bare monoclinic HfO$_{2}$(-111) slab, one impact of a neutral 5 eV O atom, incident along the normal, on a line that passes 0.80 Å from O 1.2 Å below the top and 1.59 Å from Hf 1.2 Å below the top, slab at 0 K, depths below the host's highest atom, negative above it
functional: r2SCAN molecular dynamics
remark: the total energy wasn't well conserved; one trajectory, not a mean
projectile KE after 1.2 fs: 5.08 eV
projectile KE after 9.2 fs: 5.20 eV
projectile KE after 17.1 fs: 5.40 eV
projectile KE after 24.8 fs: 5.48 eV
projectile KE after 32.8 fs: 5.16 eV
projectile KE after 40.7 fs: 1.04 eV

initially clean Si(100)-p(2×2) buckled-dimer surface with Cl at a coverage of 10.2 × 10¹⁴ cm⁻², one impact of a neutral 25 eV Ar atom, incident along the normal, on a line that passes 1.95 Å from Cl 1.1 Å below the top and 1.75 Å from Si 4.3 Å below the top, slab at 0 K, depths below the host's highest atom, negative above it
functional: r2SCAN molecular dynamics
remark: one trajectory, not a mean
projectile KE after 452.4 fs: 2.49 eV

pristine platinum (111) surface, one impact of a neutral 6.8 eV Xe atom, incident at 30° from the normal, on a line that passes 1.38 Å from Pt at the top and 1.12 Å from Pt at the top, slab at 0 K, depths below the host's highest atom, negative above it
functional: r2SCAN molecular dynamics
remark: one trajectory, not a mean
projectile KE after 1.3 fs: 6.87 eV
projectile KE after 24 fs: 6.91 eV
projectile KE after 44.4 fs: 6.87 eV
projectile KE after 65 fs: 6.41 eV
projectile KE after 87.8 fs: 3.63 eV
projectile KE after 93.5 fs: 2.87 eV

pristine copper (111) surface, one impact of a neutral 5 eV Cl atom, incident along the normal, aimed at a point 0.1 Å from the highest Cu atom, on a line that passes 0.10 Å from Cu at the top and 1.36 Å from Cu 2.1 Å below the top, slab at 0 K, depths below the host's highest atom, negative above it
functional: r2SCAN molecular dynamics
remark: the total energy wasn't well conserved; one trajectory, not a mean
projectile KE after 1.3 fs: 6.68 eV
projectile KE after 11.5 fs: 7.61 eV
projectile KE after 21.1 fs: 7.82 eV
projectile KE after 30.8 fs: 0.89 eV
projectile KE after 41.4 fs: 1.17 eV
projectile KE after 67.6 fs: 0.92 eV

(0001) plane of graphite, one impact of a neutral 56 eV Ar atom, incident along the normal, aimed at a point 0.1 Å from the highest C atom, on a line that passes 0.10 Å from C at the top and 1.36 Å from C at the top, slab at 0 K, depths below the host's highest atom, negative above it
functional: r2SCAN molecular dynamics
remark: the total energy wasn't well conserved; one trajectory, not a mean
projectile KE after 31.7 fs: 2.33 eV
projectile KE after 70 fs: 0.58 eV
projectile KE after 90.1 fs: 4.08 eV
projectile KE after 104.1 fs: 5.40 eV
projectile KE after 117.2 fs: 5.66 eV
projectile KE after 130.4 fs: 5.66 eV

rearranged form of amorphous Si3N4 with F and NH, one impact of a neutral 25 eV Ar atom, incident along the normal, on a line that passes 0.33 Å from H 1.0 Å below the top and 0.78 Å from N 1.8 Å below the top, slab at 0 K, depths below the host's highest atom, negative above it
functional: r2SCAN molecular dynamics
remark: the total energy wasn't well conserved; one trajectory, not a mean; a learned potential made the glass
projectile KE after 37.5 fs: 5.83 eV
projectile KE after 49.7 fs: 5.10 eV
projectile KE after 82 fs: 1.51 eV
projectile KE after 161.3 fs: 1.40 eV
projectile KE after 227.8 fs: 1.63 eV
projectile KE after 271.7 fs: 1.64 eV

pristine tungsten (100) surface, one impact of a neutral 25 eV He atom, incident along the normal, on a line that passes 0.42 Å from W at the top and 1.76 Å from W 1.5 Å below the top, slab at 0 K, depths below the host's highest atom, negative above it
functional: r2SCAN molecular dynamics
remark: one trajectory, not a mean
projectile KE after 13 fs: 22.46 eV
projectile KE after 15 fs: 23.14 eV
projectile KE after 16.9 fs: 23.40 eV
projectile KE after 20.8 fs: 23.50 eV
projectile KE after 22.7 fs: 23.52 eV

rearranged form of amorphous SiO2 with F, one impact of a neutral 25 eV Ar atom, incident along the normal, aimed at a point 0.1 Å from the middle of the widest gap between the top atoms, on a line that passes 1.84 Å from F 0.5 Å below the top and 1.56 Å from O 1.2 Å below the top, slab at 0 K, depths below the host's highest atom, negative above it
functional: r2SCAN molecular dynamics
remark: the total energy wasn't well conserved; one trajectory, not a mean; a learned potential made the glass
projectile KE after 1.2 fs: 25.02 eV
projectile KE after 7.1 fs: 24.92 eV
projectile KE after 13 fs: 24.17 eV
projectile KE after 19.2 fs: 21.53 eV
projectile KE after 25.8 fs: 18.16 eV
projectile KE after 32.8 fs: 17.71 eV

monolayer of MoS2, one impact of a neutral 25 eV H atom, incident along the normal, aimed at a point 0.1 Å from the highest Mo atom, on a line that passes 1.77 Å from S at the top and 1.80 Å from S at the top, slab at 0 K, depths below the host's highest atom, negative above it
functional: r2SCAN molecular dynamics
remark: one trajectory, not a mean
projectile KE after 0.1 fs: 25.06 eV
projectile KE after 1 fs: 25.05 eV
projectile KE after 2 fs: 24.87 eV
projectile KE after 2.9 fs: 24.55 eV
projectile KE after 3.8 fs: 24.19 eV
projectile KE after 5 fs: 1.46 eV

pristine (100)-oriented Si$_{0.5}$Ge$_{0.5}$ surface with p(2×2)-ordered asymmetric dimers, one impact of a neutral 25 eV Ar atom, incident along the normal, on a line that passes 0.80 Å from Ge at the top and 1.81 Å from Ge 1.5 Å below the top, slab at 0 K, depths below the host's highest atom, negative above it
functional: r2SCAN molecular dynamics
remark: one trajectory, not a mean
projectile KE after 35.9 fs: 8.54 eV
projectile KE after 45.7 fs: 9.63 eV
projectile KE after 74.6 fs: 7.64 eV
projectile KE after 116 fs: 4.42 eV
projectile KE after 143.8 fs: 4.63 eV
projectile KE after 184.7 fs: 4.76 eV